DFT results

When NiTe (R-3m) (-2% uniaxial strain along [1-100]) is calculated with HSE12s+SOC, the calculated energy gap is 0.00 eV.
We ran PBEsol on MgZn4S3Te2 (Imm2, no. 44) (+1% [100] uniaxial strain) and found that its wavenumber of the lowest-lying optical phonon at the Brillouin zone centre (negative if imaginary) is 38.67 cm-1.